First-principles data

Formula; Symmetry; Case; experiment; Functional; Remark; Result
triclinic Li10MnFe6(AsO4)(PO4)7; P1, No. 1; -; -; r²SCAN+U; -; ΔEf -2.3 eV per atom
triclinic SnSi5; P-1, No. 2; -; -; r2SCAN meta-GGA; -; theoretical smallest valence-to-conduction band separation at the same k-point 1.12 eV
trigonal Y2O2(CN2); P-3m1, No. 164; -; -; r2SCAN meta-GGA; -; ΔEf -2.4 eV per atom
monoclinic Ta4CuC; Cm, No. 8; -; -; r2SCAN meta-GGA; -; "mass per unit volume 14.82 g/cm^3; energy relative to the most stable decomposition products 53 meV/atom; cohesive energy of the solid 7.52 eV per atom; D(EF) 0.60 per eV per atom"
Zn3CoO4; P3m1; -; -; r²SCAN+U; -; ΔEf -1.6 eV per atom
Co8NiGe; Cmmm; (010) surface; -; r2SCAN meta-GGA; -; E_surf 1.8 J/m2
La3B2; P4/mbm; -; -; r2SCAN meta-GGA; -; magnetic moment per atom 0.0 μB/atom
monoclinic Be2AlGe2N5; P21, No. 4; -; -; r2SCAN meta-GGA; -; theoretical smallest valence-to-conduction band separation at the same k-point 4.04 eV
Mn6ZnGeN2; Pmmn; -; -; r2SCAN meta-GGA; -; V/N 12 Å³ per atom
orthorhombic Mg4HfN4; Pnnm, No. 58; -; -; r²SCAN+rVV10; -; V/N 12 Å³ per atom
beta-Ti3Au; Pm-3n, No. 223; -; -; r2SCAN meta-GGA; -; "mass per unit volume 8.59 g/cm^3; energy relative to the most stable decomposition products -112 meV/atom; cohesive energy of the solid 4.76 eV per atom; D(EF) 0.85 per eV per atom"
orthorhombic Ta2PtTe5; Cmcm, No. 63; non-spin-polarized; -; r²SCAN+rVV10; -; "mass per unit volume 8.99 g/cm^3; cohesive energy of the solid 4.85 eV per atom; D(EF) 0.16 per eV per atom"
hexagonal ZrOs3B2; P6/mmm, No. 191; -; -; r2SCAN meta-GGA; -; ΔEf -0.4 eV per atom
tetragonal Mg4ScPS4; I4/m, No. 87; -; -; r2SCAN meta-GGA; -; "mass per unit volume 2.77 g/cm^3; energy relative to the most stable decomposition products 62 meV/atom; cohesive energy of the solid 4.23 eV per atom"
orthorhombic RuSnSi2As5; Pbca, No. 61; -; -; r²SCAN+rVV10; -; V/N 21 Å³ per atom
FePtGa; P63/mmc; -; -; r2SCAN meta-GGA; -; magnetic moment per atom 1.0 μB/atom
Mg3Sb2As4; R-3m; -; -; r²SCAN+rVV10; -; magnetic moment per atom 0.0 μB/atom
hexagonal AlPO4; P-6m2, No. 187; -; AlPO4 (phase not stated): density 2566 kg/m³ (298 K); SCAN; -; mass per unit volume 2.25 g/cm^3
trigonal GaCrGeS5; P3m1, No. 156; -; -; r²SCAN+rVV10; -; "mass per unit volume 3.96 g/cm^3; energy relative to the most stable decomposition products 183 meV/atom; cohesive energy of the solid 3.84 eV per atom; D(EF) 0.38 per eV per atom"
cubic InTi2Se4(210) surface; Fd-3m, No. 227; -; -; r2SCAN meta-GGA; perhaps lowered by a distortion; E_surf 0.4 J/m2
V2FeAl; F-43m; double counting: fixed, bands: r2scan, kelvin: 600; -; r²SCAN+DMFT at 600 K with a fixed double counting, paramagnetic; -; "theoretical paramagnetic-phase band gap from dynamical mean-field theory 0.0 eV; largest screened local moment along one axis from paramagnetic DMFT 1.64 μ_B; maximum instantaneous local moment along a single axis (DMFT) 2.36 μ_B"
Co5Si3; P63/mcm; (10-12) surface; -; r2SCAN meta-GGA; -; E_surf 1.7 J/m2
trigonal TiWSn2; P3m1, No. 156; -; -; r2SCAN meta-GGA; -; magnetic moment per atom 0.0 μB/atom
Fe4CoPd6Pt7; Amm2; -; -; r²SCAN with spin-orbit coupling, self-consistent; -; "self-consistent r2SCAN magnetocrystalline anisotropy constant K 2.50 MJ/m³; magnetocrystalline anisotropy energy per magnetic site in r2SCAN with self-consistent spin-orbit coupling 0.807 meV"